Simulation summary

PBEsol gives randomly distributed substitutional Mo on Si sites in Mo5Si3 (molybdenum silicide) (I4/mcm) (defect-to-lattice-site ratio 6.2:100, corresponding to 17% of the silicon positions) a typical distance from Si to the nearest Si of 3.30 Å, a typical distance from Si to the nearest Mo of 2.52 Å and a typical distance from Mo to the nearest Mo of 2.64 Å.
PBEsol gives randomly distributed substitutional Si on Al sites in Al (Fm-3m) (c = 12.0/100 per lattice site) a typical distance from Si to the nearest Si of 2.91 Å, a typical distance from Si to the nearest Al of 2.77 Å and a typical distance from Al to the nearest Al of 2.80 Å.
PBEsol predicts that randomly distributed substitutional Si on Ta sites in Ta2Si (tantalum silicide) (I4/mcm) (defect-to-lattice-site ratio 6.2:100, corresponding to 9% of the tantalum positions) has a typical distance from Si to the nearest Si of 2.48 Å, a typical distance from Si to the nearest Ta of 2.59 Å and a typical distance from Ta to the nearest Ta of 2.82 Å.
PBEsol predicts that randomly distributed substitutional Ir on Si sites in IrSi (iridium silicide) (Pnma) (defect-to-lattice-site ratio 6.0:100, corresponding to 12% of the silicon positions) (remark: a cell changed shape, which a film might not allow) has a typical distance from Si to the nearest Si of 2.72 Å, a typical distance from Si to the nearest Ir of 2.39 Å and a typical distance from Ir to the nearest Ir of 2.65 Å.
PBEsol gives randomly placed Si atoms on Ir sites in Ir (Fm-3m) (5.8 per 100 lattice sites) a typical distance from Si to the nearest Si of 3.50 Å, a typical distance from Si to the nearest Ir of 2.60 Å and a typical distance from Ir to the nearest Ir of 2.68 Å.
PBEsol predicts that randomly distributed Ni vacancies in Ni2Si (nickel silicide) (Pnma) (defect-to-lattice-site ratio 3.1:100, corresponding to 5% of the nickel positions) has a typical distance from Si to the nearest Si of 3.08 Å, a typical distance from Si to the nearest Ni of 2.28 Å and a typical distance from Ni to the nearest Ni of 2.51 Å.
PBEsol predicts that randomly placed W atoms on Si sites in W5Si3 (I4/mcm) (6.2 per 100 lattice sites, or 17% of the Si sites) has a typical distance from Si to the nearest Si of 3.28 Å, a typical distance from Si to the nearest W of 2.52 Å and a typical distance from W to the nearest W of 2.65 Å.
PBEsol gives randomly placed Co atoms on Si sites in CoSi (P213) (6.2 per 100 lattice sites, or 12% of the Si sites, begun with parallel moments) a typical distance from Si to the nearest Si of 2.68 Å, a typical distance from Si to the nearest Co of 2.28 Å and a typical distance from Co to the nearest Co of 2.43 Å.
PBEsol gives randomly placed Si vacancies in RhSi (P213) (6.2 per 100 lattice sites, or 12% of the Si sites) a typical distance from Si to the nearest Si of 2.84 Å, a typical distance from Si to the nearest Rh of 2.42 Å and a typical distance from Rh to the nearest Rh of 2.82 Å.
PBEsol gives randomly placed Si atoms on Hf sites in HfN (Fm-3m) (5.8 per 100 lattice sites, or 12% of the Hf sites) a typical distance from Si to the nearest Si of 2.97 Å, a typical distance from Si to the nearest Hf of 2.96 Å, a typical distance from Si to the nearest N of 1.83 Å, a typical distance from Hf to the nearest Hf of 3.11 Å, a typical distance from Hf to the nearest N of 2.21 Å and a typical distance from N to the nearest N of 2.97 Å.
PBEsol gives randomly distributed Si vacancies in PtSi (platinum silicide) (Pnma) (defect-to-lattice-site ratio 6.0:100, corresponding to 12% of the silicon positions) (remark: the perfect host distorts too; a cell changed shape, which a film might not allow) a typical distance from Si to the nearest Si of 2.79 Å, a typical distance from Si to the nearest Pt of 2.39 Å and a typical distance from Pt to the nearest Pt of 2.80 Å.
PBEsol predicts that amorphous Rh2Si (melt-quenched) (remark: a learned potential made the glass) has a typical distance from Si to the nearest Si of 2.95 Å, a typical distance from Si to the nearest Rh of 2.33 Å and a typical distance from Rh to the nearest Rh of 2.68 Å.